DFT results

Compound	Space group	System	Functional	Remark	Result
free-standing (001) slab of tetragonal (P42/nmc) ZrO$_{2}$ with 6 cation layers	-	top and bottom surfaces each with 2 H$_{2}$O added per 26 Å², Miller indices of the 3.6 × 3.6 × 5.2 Å cell	r²SCAN on r²SCAN+rVV10 geometries	the same calculation in r2SCAN+rVV10 missed its lab check; the film left that phase as it relaxed, and what it became depends on the search	adsorption energy per H$_{2}$O relative to the bare film (negative if favorable) -1.348 eV
bare Pt(111)	-	MoCl5 adsorbed on a full inhibitor layer of trimethoxy(propyl)silane (bound by Si(nPr)(OMe)3 → SiC6H15O3* + ½ H2; 1.8 per nm²), less one molecule per cell,, 1.67 nm² cell	r²SCAN+rVV10	-	shortest chlorine–platinum distance, from the molecule to the surface 2.40 angstrom; shortest molybdenum–platinum distance, from the molecule to the surface 2.54 angstrom; precursor Mo height relative to the top of the undisturbed layer (highest heavy atom) -3.2 angstrom; adsorbate net charge from Bader analysis -0.62 e
fcc Rh Σ11 (113)[1$\bar{1}$0] symmetric tilt GB with Al at the boundary	-	taking the place of rhodium atoms, 2.78 solute atoms per square nanometre	r²SCAN	-	min. Al-Rh interatomic distance, d$_{min}$ 2.49 angstrom; net atomic charge of the Al solute from Bader analysis 2.09 e; normal expansion relative to the clean grain boundary -0.01 angstrom
zinc-blende AlAs	F-43m	C on As's site next to interstitial H, in its lowest form at each charge	DD-r²SCAN	not checked against measurements	charge-state -2 relaxation volume, Fermi level pinned to the valence band edge -24.2 Å³; ΔV$_{rel}$ (q = -2, E$_{F}$ = E$_{C}$) -18.3 Å³; min. slope of formation energy vs. (001) biaxial tensile strain across orientational variants of the defect, q = -2, E$_{F}$ = VBM 112 meV/%; largest (most positive) strain derivative of the formation energy among defect orientations, (001) biaxial tension, charge state -2, Fermi level at the valence band maximum 130 meV/%; strain sensitivity of the defect formation energy under [110] uniaxial tensile stress, signed minimum over orientations (q = -2, Fermi level at VBM) 50 meV/%; upper limit over orientations of the formation energy vs. tensile strain slope, uniaxial stress along [110], charge -2, Fermi energy at the valence band edge 64 meV/%
reaction Ir(acac)3* → Ir(acac)2* + acac* on Ir(111) precovered with 3.7 NH per nm²	-	1.61 nm² cell, acac: acetylacetonate	harmonic transition-state theory on RPBE//rev-vdW-DF2	the search may have missed a lower arrangement of the layer; may be too fast, as any rise to the separated fragments isn't counted; the reactant is unbound in this method, so this means little	log10 of the forward rate constant in s⁻¹ at 200 °C -34.2; log10 of the forward rate constant in s⁻¹ at 300 °C -26.5; log10 of the forward rate constant in s⁻¹ at 400 °C -21.1
gaseous InMe(NMe2)2	-	name: bis(dimethylamido)(methyl)indium	ωB97X-D3(BJ)	-	Hirshfeld charge on In 0.63 e; net Hirshfeld charge on the Me ligand -0.16 e; Hirshfeld charge on each NMe2 ligand -0.24 e
Ge	P63/mmc	V on Ge's site at the I3 (T2) stacking fault on (0001), charge +1	HSE06 on r²SCAN geometries	not checked against measurements; the cell has little or no gap; the charge may not stay on the guest	segregation energy at the site closest to the fault plane (negative = bound) 0.058 eV; minimum segregation energy among sites near the fault, negative if attractive 0.033 eV
diamond (C)	-	Va$_{C}$, total spin moment of 3 μB in the -1 charge state and 2 μB in the -2 charge state	HISS	such values missed their lab check	vertical emission energy for radiative electron capture at charge state -1 0.58 eV; Franck-Condon photoionization energy for electron release from charge -2 0.78 eV; vertical photoluminescence energy for hole capture at charge -2 5.24 eV; vertical excitation energy from the VBM to the defect level, initial charge state -1 5.44 eV